DFT results

DFT (r2SCAN) run on LaB6H (#123) finished: formation energy per atom = -0.36 eV per atom
DFT (r2SCAN) run on Ba2ZrWO6 (barium zirconium tungsten oxide) (#225) finished: formation energy per atom = -3.08 eV per atom